DFT results

LC-ωPBE-D3(BJ)/SMD//B3LYP-D4 predicts that hydrolysis of the Ge–S bond in the GeS2 cluster model GeH2(OH)-SGeH3 by H2O in aqueous solution (extra explicit H2O: 3, medium: pure water, mechanism: associative) (remark: this method missed its lab check; rough, as its top isn't a saddle) has a Gibbs energy barrier at 25 °C (largest rise from the reactants or any minimum reached first) of 97.0 kJ/mol and a log10 of the Eyring rate per bond in s⁻¹ (25 °C, in pure water) of -4.2.

ωB97M-V/SMD//B3LYP-D4 gives the aqueous cleavage of the Ge-Sn bond of Ge(OH)3-SnH3 (a cluster model of GeSn) by OH⁻ (3 further explicit waters, etchant at 1 mol/L, associative path) (remark: this method missed its lab check) a Gibbs energy barrier at 25 °C (largest rise from the reactants or any minimum reached first) of 75.5 kJ/mol, a log10 of the Eyring rate per bond in s⁻¹ (25 °C, 1 mol/L of etchant) of -0.4 and a log10 of the second-order Eyring rate constant per bond in L mol⁻¹ s⁻¹ (25 °C, dilute limit) of -0.4.

r²SCAN-D4/SMD//B3LYP-D4 gives HF2⁻ attack on a Si(CH2SiH3)(OH)2-NHSiH3 cluster representing SiCN with Si–N bond rupture in aqueous medium (associative pathway, 3 additional explicit waters, etchant concentration 1 mol/L) (remark: this method missed its lab check; ωB97M-V's Si-N barriers are far below those from measured etch rates) a Gibbs energy barrier at 25 °C (largest rise from the reactants or any minimum reached first) of 58.2 kJ/mol and a log10 of the Eyring rate per bond in s⁻¹ (25 °C, 1 mol/L of etchant) of 2.6.

LC-ωPBE-D3(BJ)/SMD//B3LYP-D4 predicts that the aqueous oxidation of the Si-Si bond of SiH-Si under the dimer of a nine-atom cage cut from Si(100) and capped with H (a cluster model of silicon) by peracetic acid (microsolvated by 3 additional waters, 1 mol/L etchant, concerted oxidation) (remark: this method missed its lab check) has a Gibbs energy barrier at 25 °C (largest rise from the reactants or any minimum reached first) of 131.5 kJ/mol and a log10 of the Eyring rate per bond in s⁻¹ (25 °C, 1 mol/L of etchant) of -10.3.